Calculated properties

With PBE, we obtain for WMoCo3Ru3 in No. 187 a density of states within about 0.2 eV of the Fermi level of 0.818 states/eV per atom.
With PBEsol, we obtain for Pt2Ni3Ge2Si3 in No. 156 (at 12 GPa) a density of states within about 0.2 eV of the Fermi level of 0.423 states/eV per atom.
Calculations on In2AlNAs2 in No. 44 (+1.2% shear strain between [001] and [010]) with r²SCAN yield a density of states within about 0.2 eV of the Fermi level of 0.047 states/eV per atom, an energy relative to the unstrained cell of 0.427 meV/atom and a shear stress of 0.522 GPa.
Calculations on RuCuAl in No. 69 (+1.6% uniaxial strain along [001]) with PBEsol yield a density of states within about 0.2 eV of the Fermi level of 0.633 states/eV per atom, an energy relative to the unstrained cell of 1.588 meV/atom and a uniaxial stress, positive in tension of 2.191 GPa.
Calculations on PbSnCdSe3 in No. 107 with r²SCAN yield a density of states within about 0.2 eV of the Fermi level of 0.047 states/eV per atom.
Calculations on CuPdNiGa in No. 216 (at 10 GPa) with LDA yield a density of states within about 0.2 eV of the Fermi level of 0.484 states/eV per atom and a mean Fermi velocity of 5.956 10⁵ m/s.
With PBE, we obtain for TiCoAl2 in R3m a density of states within about 0.2 eV of the Fermi level of 1.025 states/eV per atom, a mean Fermi velocity of 2.130 10⁵ m/s, a Drude plasma energy (mean over directions) of 3.578 eV, a Drude plasma energy (in the basal plane) of 3.774 eV, a resistivity times mean free path, ρλ (mean over directions) of 11.23 10⁻¹⁶ Ω m² and a resistivity times mean free path, ρλ (in the basal plane) of 11.35 10⁻¹⁶ Ω m².
Calculations on TiPt2NiSi4 in No. 6 (+2% biaxial strain in the (010) plane) with PBEsol yield a density of states within about 0.2 eV of the Fermi level of 0.618 states/eV per atom, an energy relative to the unstrained cell of 6.051 meV/atom and a mean in-plane stress, positive in tension of 3.165 GPa.
Calculations on Si2GeSn in No. 187 with optB88-vdW yield a density of states within about 0.2 eV of the Fermi level of 0.121 states/eV per atom.
With PBEsol, we obtain for zirconium monogermanide (ZrGe) in No. 225 a density of states within about 0.2 eV of the Fermi level of 0.244 states/eV per atom and a mean Fermi velocity of 4.773 10⁵ m/s.
Calculations on barium iron niobate (Ba2FeNbO6) in No. 123 (+3.6% shear strain between [100] and [001]) with PBE yield a density of states within about 0.2 eV of the Fermi level of 0.247 states/eV per atom, a spin polarisation near the Fermi level of -49.46 %, a largest spin moment on one atom of 3.534 μB, an energy relative to the unstrained cell of 4.723 meV/atom and a shear stress of 3.074 GPa.
Calculations on ZrTi4N5 in R-3m (-1% uniaxial strain along [0001]) with PBEsol yield a density of states within about 0.2 eV of the Fermi level of 0.398 states/eV per atom, an energy relative to the unstrained cell of 1.209 meV/atom and a uniaxial stress, positive in tension of -3.890 GPa.